compound & system & method & remark & out-of-plane electric field E_film (negative if opposed to the polarization P) [MV/cm] \\
\hline
short-circuited capacitor of tetragonal P4mm PbTiO3(001) with Ir-terminated IrAl(001) electrodes & 16 cation planes thick, ending in TiO2 below and PbO above, CsCl-type IrAl strained to fit the film, abrupt single-domain model, polarized toward the top interface & r2SCAN+rVV10 & not checked against measurements; the electrode is strained by up to 8.3% & -0.1 \\
ferroelectric Pca2_1 Hf0.5Zr0.5O2(111) film sandwiched between Ru(0001) electrodes under short-circuit conditions & 6 cation planes thick, ordered alloy, hcp Ru strained to fit the film, abrupt single-domain model, polarization counted from cubic fluorite, with Al in place of all the outermost cations and 1/2 O removed for each outermost cation at its top interface, polarized away from the top interface & TASK on r2SCAN+rVV10 geometries & not checked against measurements & 0.3 \\